Simulation summary

With PBEsol on r2SCAN geometries, we obtain for Fe migration by the interstitial mechanism in Ta2C (P-3m1) a magnetic moment of Fe in the lowest-energy state of 0.76 μB.